Simulation summary

C2H2* → CHC* + H* on Al-precovered Al/Ni-terminated NiAl(110) (12.8 Al/nm²), 0.94 nm² cell by harmonic transition-state theory on optB88-vdW//rev-vdW-DF2 (remark: the same calculation in rev-vdW-DF2 missed its lab check on clean surfaces' barriers; the barrier may be too high, as the path starts above the reactants' lowest state) -> log10 of the forward rate coefficient in s⁻¹ at 200 °C -0.8, log10 of the forward rate coefficient in s⁻¹ at 300 °C 1.7, log10 of the forward rate coefficient in s⁻¹ at 400 °C 3.4, log10 of the probability of reaction per surface impingement from the gas at 300 °C 0.0
reaction CH3C(O)2CHC(C)O* + O* → CH3C(O)2CC(C)O* + OH* on the Mo(110) surface by harmonic transition-state theory on RPBE//rev-vdW-DF2 -> log10 k_fwd (s⁻¹ per site, unit coverages) at 200 °C -8.8, log10 k_fwd (s⁻¹ per site, unit coverages) at 300 °C -4.9, log10 k_fwd (s⁻¹ per site, unit coverages) at 400 °C -2.2, log10(k_rev/s⁻¹) at 300 °C, per site at unit coverages 6.0
elementary step SiCl2N(C(CH3)(NCH3))(CH3)* → SiCl2* + Me-amd* on CoSi(100) with mixed Co/Si termination, Me-amd: N,N'-dimethylacetamidinate by harmonic transition-state theory on RPBE//rev-vdW-DF2 -> log10 of the forward rate coefficient in s⁻¹ at 200 °C 6.7, log10 of the forward rate coefficient in s⁻¹ at 300 °C 7.8, log10 of the forward rate coefficient in s⁻¹ at 400 °C 8.6, log10(k_rev/s⁻¹) at 300 °C, per site at unit coverages 6.8
the reaction CH3C(CH)CH2* + O* → CH3C(CH)CH* + OH* on W(110) by harmonic transition-state theory on rev-vdW-DF2 (remark: this method missed its lab check on barriers) -> log10 k_fwd (s⁻¹ per site, unit coverages) at 200 °C 0.3, log10 k_fwd (s⁻¹ per site, unit coverages) at 300 °C 2.6, log10 k_fwd (s⁻¹ per site, unit coverages) at 400 °C 4.1, log10(k_rev/s⁻¹) at 300 °C, per site at unit coverages 8.6
dissociation of adsorbed SiHCl into adsorbed SiH and Cl on the Ni/Si-terminated NiSi(111) surface by harmonic transition-state theory on r2SCAN+rVV10//rev-vdW-DF2 (remark: the same calculation in rev-vdW-DF2 missed its lab check on barriers) -> log10 of the forward rate coefficient in s⁻¹ at 200 °C 9.7, log10 of the forward rate coefficient in s⁻¹ at 300 °C 10.2, log10 of the forward rate coefficient in s⁻¹ at 400 °C 10.5, log10(k_rev/s⁻¹) at 300 °C, per site at unit coverages 0.2
dissociation of adsorbed CH3CHCH into adsorbed CH3CCH and H on the Al/Co-terminated CoAl(110) surface by harmonic transition-state theory on rev-vdW-DF2 (remark: this method missed its lab check on barriers) -> log10 of the forward rate coefficient in s⁻¹ at 200 °C 8.3, log10 of the forward rate coefficient in s⁻¹ at 300 °C 9.2, log10 of the forward rate coefficient in s⁻¹ at 400 °C 9.8, log10(k_rev/s⁻¹) at 300 °C, per site at unit coverages 1.2
the reaction Ru(chd)(CO)2* → Ru(CO)2* + chd* on Ru(0001), chd: 1,3-cyclohexadiene by harmonic transition-state theory on r2SCAN+rVV10//rev-vdW-DF2 (remark: the same calculation in rev-vdW-DF2 missed its lab check on barriers; DFT didn't follow the whole path; the saddle is mainly another motion than the bond's breaking) -> log10 of the forward rate coefficient in s⁻¹ at 200 °C -0.6, log10 of the forward rate coefficient in s⁻¹ at 300 °C 2.0, log10 of the forward rate coefficient in s⁻¹ at 400 °C 3.7, log10(k_rev/s⁻¹) at 300 °C, per site at unit coverages -1.3
the reaction CCN* → CN* + C* on Ru/Si-terminated CsCl-type RuSi(110) by harmonic transition-state theory on r2SCAN+rVV10//rev-vdW-DF2 (remark: the same calculation in rev-vdW-DF2 missed its lab check on barriers) -> log10 of the forward rate coefficient in s⁻¹ at 200 °C -1.6, log10 of the forward rate coefficient in s⁻¹ at 300 °C 0.9, log10 of the forward rate coefficient in s⁻¹ at 400 °C 2.7, log10(k_rev/s⁻¹) at 300 °C, per site at unit coverages 2.0
surface decomposition of SiBr2I2* to SiBrI2* + Br* on the Si termination of tetragonal-phase WSi2(112) by harmonic transition-state theory on rev-vdW-DF2 (remark: this method missed its lab check on barriers; an adsorbate has partly split; a pose with a barely broken bond is lower) -> log10 of the forward rate coefficient in s⁻¹ at 200 °C 10.3, log10 of the forward rate coefficient in s⁻¹ at 300 °C 10.7, log10 of the forward rate coefficient in s⁻¹ at 400 °C 10.9
the reaction CH3CH* → CH3C* + H* on Pt(111) by harmonic transition-state theory on RPBE//rev-vdW-DF2 -> log10 of the forward rate coefficient in s⁻¹ at 200 °C 11.1, log10 of the forward rate coefficient in s⁻¹ at 300 °C 11.4, log10 of the forward rate coefficient in s⁻¹ at 400 °C 11.6, log10(k_rev/s⁻¹) at 300 °C, per site at unit coverages 3.4
dissociation of adsorbed CH2NH2 into adsorbed CHNH2 and an adsorbed H atom on Ni-terminated δ-Ni2Si(100) (axes b < a < c) by harmonic transition-state theory on RPBE//rev-vdW-DF2 -> log10 of the forward rate coefficient in s⁻¹ at 200 °C 4.8, log10 of the forward rate coefficient in s⁻¹ at 300 °C 6.3, log10 of the forward rate coefficient in s⁻¹ at 400 °C 7.4, log10(k_rev/s⁻¹) at 300 °C, per site at unit coverages 9.1
loss of the cyclic CCH2CH2CHCHCH2CH2CH ligand from adsorbed Ir(cyclo-CCH2CH2CHCHCH2CH2CH) to the Ir(211) surface, leaving Ir* by harmonic transition-state theory on optB88-vdW//rev-vdW-DF2 (remark: the same calculation in rev-vdW-DF2 missed its lab check on barriers; a much lower path may exist) -> log10 of the forward rate coefficient in s⁻¹ at 200 °C -3.8, log10 of the forward rate coefficient in s⁻¹ at 300 °C -0.7, log10 of the forward rate coefficient in s⁻¹ at 400 °C 1.5, log10(k_rev/s⁻¹) at 300 °C, per site at unit coverages 2.6
reaction of adsorbed NiCl with adsorbed H to give adsorbed Ni and adsorbed HCl on the Si-terminated (111) surface of NiSi2 by harmonic transition-state theory on rev-vdW-DF2 (remark: this method missed its lab check on barriers; the path may rise further; only an estimate, as no saddle converged) -> log10 k_fwd (s⁻¹ per site, unit coverages) at 200 °C 1.0, log10 k_fwd (s⁻¹ per site, unit coverages) at 300 °C 3.2, log10 k_fwd (s⁻¹ per site, unit coverages) at 400 °C 4.7, log10(k_rev/s⁻¹) at 300 °C, per site at unit coverages 11.9
CHCHCHCC(a) → C2H2(a) + CHCC(a) at the Si-terminated NbSi2(10-12) surface by harmonic transition-state theory on rev-vdW-DF2 (remark: this method missed its lab check on barriers; the barrier may be far too high, as the path may not begin at the reactant's lowest pose) -> log10 of the forward rate coefficient in s⁻¹ at 200 °C -3.7, log10 of the forward rate coefficient in s⁻¹ at 300 °C -0.7, log10 of the forward rate coefficient in s⁻¹ at 400 °C 1.5
CH2CCH2* dissociation to CH2CCH* and H* on the Mo/N termination of β-Mo2N(001) by harmonic transition-state theory on rev-vdW-DF2 (remark: this method missed its lab check on barriers) -> log10 of the forward rate coefficient in s⁻¹ at 200 °C 8.6, log10 of the forward rate coefficient in s⁻¹ at 300 °C 9.4, log10 of the forward rate coefficient in s⁻¹ at 400 °C 10.0, log10(k_rev/s⁻¹) at 300 °C, per site at unit coverages 7.8, log10 of the probability of reaction per surface impingement from the gas at 300 °C 0.0
the reaction CH2NH* → CHNH* + H* on Al-terminated Al3Ti(110) by harmonic transition-state theory on RPBE//rev-vdW-DF2 -> log10 of the forward rate coefficient in s⁻¹ at 200 °C 6.6, log10 of the forward rate coefficient in s⁻¹ at 300 °C 7.7, log10 of the forward rate coefficient in s⁻¹ at 400 °C 8.5, log10(k_rev/s⁻¹) at 300 °C, per site at unit coverages 10.5, log10 of the probability of reaction per surface impingement from the gas at 300 °C -3.5
splitting of SiH2N(CH3)2* into N(CH3)2* and SiH2* on the silicon-terminated (021) face of ZrSi2 (c the shortest axis, b the longest) by harmonic transition-state theory on optB88-vdW//rev-vdW-DF2 (remark: the same calculation in rev-vdW-DF2 missed its lab check on barriers) -> log10 of the forward rate coefficient in s⁻¹ at 200 °C 6.6, log10 of the forward rate coefficient in s⁻¹ at 300 °C 7.5, log10 of the forward rate coefficient in s⁻¹ at 400 °C 8.1, log10(k_rev/s⁻¹) at 300 °C, per site at unit coverages 4.2
elementary step TaI2(ads) + H(ads) → TaI(ads) + HI(ads) on the Si-terminated (10-12) surface of TaSi2 by harmonic transition-state theory on RPBE//rev-vdW-DF2 (remark: the surface itself rearranges) -> log10 k_fwd (s⁻¹ per site, unit coverages) at 200 °C 3.6, log10 k_fwd (s⁻¹ per site, unit coverages) at 300 °C 5.3, log10 k_fwd (s⁻¹ per site, unit coverages) at 400 °C 6.5
Al(CH3)2Cl(a) → Al(CH3)Cl(a) + CH3(a) at the Al-terminated Al3Ta(110) surface by harmonic transition-state theory on r2SCAN+rVV10//rev-vdW-DF2 (remark: the same calculation in rev-vdW-DF2 missed its lab check on barriers; the saddle has no imaginary mode on a rigid slab) -> log10 of the forward rate coefficient in s⁻¹ at 200 °C 8.4, log10 of the forward rate coefficient in s⁻¹ at 300 °C 9.3, log10 of the forward rate coefficient in s⁻¹ at 400 °C 9.9, log10(k_rev/s⁻¹) at 300 °C, per site at unit coverages 11.0, log10 of the probability of reaction per surface impingement from the gas at 300 °C 0.0
the reaction Co(tmeda)* → Co(CH3N(CH2)CH2CH2N(CH3)CH3)* + H* on Si-terminated CoSi2(111), tmeda: tetramethylethylenediamine by harmonic transition-state theory on RPBE//rev-vdW-DF2 -> log10 of the forward rate coefficient in s⁻¹ at 200 °C 3.8, log10 of the forward rate coefficient in s⁻¹ at 300 °C 5.6, log10 of the forward rate coefficient in s⁻¹ at 400 °C 6.8, log10(k_rev/s⁻¹) at 300 °C, per site at unit coverages 6.5
CHOH_ad → COH_ad + H_ad on IrSi (011) (Si-terminated, axes b < a < c) by harmonic transition-state theory on rev-vdW-DF2 (remark: this method missed its lab check on barriers) -> log10 of the forward rate coefficient in s⁻¹ at 200 °C 1.9, log10 of the forward rate coefficient in s⁻¹ at 300 °C 3.9, log10 of the forward rate coefficient in s⁻¹ at 400 °C 5.3, log10(k_rev/s⁻¹) at 300 °C, per site at unit coverages 4.8
CHNH2* → CNH2* + H* on the Al-terminated RuAl(100) surface by harmonic transition-state theory on r2SCAN+rVV10//rev-vdW-DF2 (remark: the same calculation in rev-vdW-DF2 missed its lab check on barriers) -> log10 of the forward rate coefficient in s⁻¹ at 200 °C 1.9, log10 of the forward rate coefficient in s⁻¹ at 300 °C 3.9, log10 of the forward rate coefficient in s⁻¹ at 400 °C 5.3, log10(k_rev/s⁻¹) at 300 °C, per site at unit coverages 10.2
splitting of Al(CH3)F* into AlF* and CH3* on Al-terminated γ-TiAl(110) by harmonic transition-state theory on RPBE//rev-vdW-DF2 (remark: only an estimate, as no saddle converged) -> log10 of the forward rate coefficient in s⁻¹ at 200 °C 7.0, log10 of the forward rate coefficient in s⁻¹ at 300 °C 7.9, log10 of the forward rate coefficient in s⁻¹ at 400 °C 8.6, log10(k_rev/s⁻¹) at 300 °C, per site at unit coverages 11.4
the reaction SiCH3* + H* → CH4* + Si* on Co(0001) by harmonic transition-state theory on r2SCAN+rVV10//rev-vdW-DF2 (remark: the same calculation in rev-vdW-DF2 missed its lab check on barriers) -> log10 k_fwd (s⁻¹ per site, unit coverages) at 200 °C -11.3, log10 k_fwd (s⁻¹ per site, unit coverages) at 300 °C -7.0, log10 k_fwd (s⁻¹ per site, unit coverages) at 400 °C -4.0, log10(k_rev/s⁻¹) at 300 °C, per site at unit coverages -0.4
decomposition of SiH3Cl* into SiH3* and Cl* over Si/Ti-terminated TiSi2(131) in the C54 phase (lattice constants ordered a < b < c) by harmonic transition-state theory on rev-vdW-DF2 (remark: this method missed its lab check on barriers; it probably has a faster way to split) -> log10 of the forward rate coefficient in s⁻¹ at 200 °C 10.6, log10 of the forward rate coefficient in s⁻¹ at 300 °C 11.0, log10 of the forward rate coefficient in s⁻¹ at 400 °C 11.2, log10(k_rev/s⁻¹) at 300 °C, per site at unit coverages 1.1, log10 of the probability of reaction per surface impingement from the gas at 300 °C 0.0
the reaction Ti(N(CH3)2)(NH2)(Cp)* → Ti(N(CH3)2)(Cp)* + NH2* on N/Ti-terminated TiN(100) by harmonic transition-state theory on rev-vdW-DF2 (remark: this method missed its lab check on barriers) -> log10 of the forward rate coefficient in s⁻¹ at 200 °C -1.7, log10 of the forward rate coefficient in s⁻¹ at 300 °C 0.8, log10 of the forward rate coefficient in s⁻¹ at 400 °C 2.6, log10(k_rev/s⁻¹) at 300 °C, per site at unit coverages 9.2
the reaction CH3O* → CH3* + O* on N-terminated ε-TaN(10-11) by harmonic transition-state theory on rev-vdW-DF2 (remark: this method missed its lab check on barriers) -> log10 of the forward rate coefficient in s⁻¹ at 200 °C 0.4, log10 of the forward rate coefficient in s⁻¹ at 300 °C 2.6, log10 of the forward rate coefficient in s⁻¹ at 400 °C 4.2, log10(k_rev/s⁻¹) at 300 °C, per site at unit coverages -11.1
the reaction Al(CH3CH(CH2)CH3)3I* → Al(CH3CH(CH2)CH3)3* + I* on Al-terminated θ-CuAl2(001) by harmonic transition-state theory on optB88-vdW//rev-vdW-DF2 (remark: the same calculation in rev-vdW-DF2 missed its lab check on barriers) -> log10 of the forward rate coefficient in s⁻¹ at 200 °C 8.2, log10 of the forward rate coefficient in s⁻¹ at 300 °C 9.0, log10 of the forward rate coefficient in s⁻¹ at 400 °C 9.6, log10(k_rev/s⁻¹) at 300 °C, per site at unit coverages 9.0
the reaction MoO2Br2* + SiCl3* → MoO2Br* + SiBrCl3* on Si-terminated tetragonal MoSi2(112) by harmonic transition-state theory on optB88-vdW//rev-vdW-DF2 (remark: the same calculation in rev-vdW-DF2 missed its lab check on barriers; further bonds break past the saddle) -> log10 k_fwd (s⁻¹ per site, unit coverages) at 200 °C 4.0, log10 k_fwd (s⁻¹ per site, unit coverages) at 300 °C 5.5, log10 k_fwd (s⁻¹ per site, unit coverages) at 400 °C 6.6
the reaction CH3CHCH2* → CH2CHCH2* + H* on Si-terminated PtSi(011) (axes b < a < c) by harmonic transition-state theory on rev-vdW-DF2 (remark: this method missed its lab check on barriers; no saddle, as the path falls straight to the products) -> log10 of the forward rate coefficient in s⁻¹ at 200 °C 2.1, log10 of the forward rate coefficient in s⁻¹ at 300 °C 4.0, log10 of the forward rate coefficient in s⁻¹ at 400 °C 5.3, log10(k_rev/s⁻¹) at 300 °C, per site at unit coverages 3.2, log10 of the probability of reaction per surface impingement from the gas at 300 °C -0.1
decomposition of surface-bound Al(CH3)2F to surface-bound Al(CH3)2 and fluorine adatom on Rh(111) by harmonic transition-state theory on RPBE//rev-vdW-DF2 -> log10 of the forward rate coefficient in s⁻¹ at 200 °C -0.8, log10 of the forward rate coefficient in s⁻¹ at 300 °C 1.6, log10 of the forward rate coefficient in s⁻¹ at 400 °C 3.4, log10(k_rev/s⁻¹) at 300 °C, per site at unit coverages 12.0, log10 of the probability of reaction per surface impingement from the gas at 300 °C -10.2